Simulation summary

## tetragonal BaSrCa₄Ru₈Si₈ (P4mm)
r2SCAN meta-GGA results
bulk modulus: 49 GPa

## rhombohedral Na₂Ba₄O₅ (R3̄m)
r2SCAN+rVV10 results
shear modulus: 30 GPa
Young's modulus: 80 GPa

## rhombohedral Ti₃C₂As (R3̄m)
r2SCAN meta-GGA results
bulk modulus: 203 GPa

## CoRu3 (P63/mmc)
r2SCAN meta-GGA results
largest atomic moment: 1.35 μB
magnetisation: 0.00 T
size of the spin polarisation at Fermi level: 0.00 %
lead of parallel spins over the best other order: -36 meV per magnetic atom

## orthorhombic Ba₂ZnP₂ (Ibam)
r2SCAN meta-GGA results
density: 4.65 g/cm³
energy above competing phases: -53 meV/atom
cohesive energy: 3.57 eV/atom

## tetragonal Mg₃Ga₂P₄ (P4̄2m)
r2SCAN meta-GGA results
volume: 21 Å³/atom

## tetragonal VW₄ (I4/mmm), (001) facet
r2SCAN meta-GGA results
surface energy: 4.1 J/m2

## rhombohedral CaGa₂Sb₂ (R3̄m), (101̄4) facet
r2SCAN meta-GGA results
work function: 3.7 eV

## orthorhombic TaNb₂B₄ (Immm)
r2SCAN meta-GGA results
bulk modulus: 291 GPa

## RuIr2Zn9 (P63/mmc), (20-21) surface
r2SCAN meta-GGA results
surface energy: 1.3 J/m2

## orthorhombic Nb₂FeNiSi₂ (Pmc2₁)
r2SCAN meta-GGA results
shear modulus: 109 GPa
Young's modulus: 275 GPa

## rhombohedral Sc₈Hf₆N₉ (R3̄m)
r2SCAN meta-GGA results
calculated band gap: 0.0 eV

## tetragonal Fe₉Ga (P4/m)
r2SCAN meta-GGA results
energy of formation: 0.0 eV/atom

## rhombohedral ThMo₆Se₃S₅ (R3)
r2SCAN+rVV10 results
energy of formation: -1.0 eV/atom

## orthorhombic Zn₂OH(OH) (Pmn2₁), neutral zinc vacancy defect
r2SCAN meta-GGA results
change of the net moment by a vacancy: 0.00 μB

## rhombohedral CsZr₄N₅ (R3̄m)
r2SCAN+rVV10 results
energy of formation: -1.7 eV/atom

## monoclinic Y₇ScO₁₂ (C2/c)
HSE06 hybrid DFT results
net moment: 0.0 μB/atom

## monoclinic GdIn₂₃As₈Se₂₄ (Cm)
r2SCAN+rVV10 results
energy of formation: -0.6 eV/atom

## trigonal TlIn₂(BO₃)₃ (P3̄c1)
DD-r2SCANH with spin-orbit coupling results
excess of the least direct gap over the band gap by DD-r2SCANH: 0.60 eV

## monoclinic Li₃Zn₂SbO₆ (C2/m)
r2SCAN meta-GGA results
binding energy of a hydrogen-like donor: 24.7 meV
orbital radius of a hydrogen-like donor: 15.5 Å
static permittivity that screens a point charge: 18.6

## trigonal platinum dibismuthide (P31m)
r2SCAN+rVV10 results
net moment: 0.0 μB/atom

## CuCd26Se26Br (F-43m)
r2SCAN meta-GGA results
energy of formation: -0.7 eV/atom

## orthorhombic lanthanum oxide fluoride (Pnma)
r2SCAN meta-GGA results
bulk modulus: 117 GPa

## CaYMnNbO6 (Pc)
r2SCAN meta-GGA results
largest atomic moment: 4.10 μB
magnetisation: 0.00 T
lead of parallel spins over the best other order: -11 meV per magnetic atom